DFT results

| Crystal | Space group | Method | Remark | Result |
|---|---|---|---|---|
| Sb₄SiSe₈ | No. 216 | PBEsol | - | hole effective mass (harmonic mean over directions) 0.520 m₀ |
| Pt₃Ag₂Cu₂ intermetallic | No. 12 | EAM (force field) | without LO-TO splitting | maximum zone-center phonon frequency (no LO-TO splitting) 214 1/cm |